CdCoGaO4 (space group Pnma); PBE+U; lattice constant a: 9.077 Å; lattice constant b: 2.952 Å; lattice constant c: 10.65 Å
AlInO3 (space group R32), on the lattice of ScInO3; PBEsol; mean distance to the nearest neighbour: 2.073 Å; mean distance from the Al site to its 6 nearest neighbours: 2.052 Å
6H-SiC (space group P63mc); LAK; hole mass (harmonic mean over directions): 0.601 m_e; vs lab value: hole mass 1 m_e (6H)
In4P3Sb (space group Amm2); LDA; volume: 27 Å³/atom
ordered Ga₀.₂Al₀.₈P (space group #44); HSE06@PBE; computed band gap: 2.3 eV
ordered PtIn₁.₅Ga₀.₅ (space group #115), at 3 GPa; PBE; volume: 21 Å³/atom
Ni₄Bi₃Sb (nickel bismuth antimonide) (space group #187), +3% uniaxial strain along [1-100]; PBEsol; density of states within about 0.2 eV of the Fermi level: 0.645 states/eV per atom; energy relative to the unstrained cell: 4.875 meV/atom; uniaxial stress, positive in tension: 2.921 GPa
ScGe₂TaO₆ (space group #225); PBE (remark: doubtful); hole mass (harmonic mean over directions): 1.554 m_e
MgCd₂Zn₃O₆ (magnesium cadmium zinc oxide) (space group #156); PET-OMat-S (machine-learned potential); lowest optical phonon at the zone centre (negative if imaginary): 37.76 cm⁻¹
tetragonal ZrOS (space group P4/nmm), +1% uniaxial strain along [110]; PBEsol; lowest optical phonon at the zone centre (negative if imaginary): 167.2 cm⁻¹
NbW (space group Cmmm), +0.75% uniaxial strain along [010]; optB88-vdW; volume: 17 Å³/atom
ordered Sn₀.₅Ge₀.₂₅Si₀.₂₅ (space group #115), +1% biaxial strain in the (001) plane, other dimensions held; r2SCAN+rVV10; computed band gap: 0.1 eV